First-principles data

r2SCAN+rVV10 predicts that a neutral vanadium-on-Te antisite defect in Cu3VSe2Te2 (Cmm2, No. 35) (32-atom cell) has a cell spin magnetic moment of 5 Bohr magnetons and a largest atomic spin magnetic moment of 3.069 Bohr magnetons.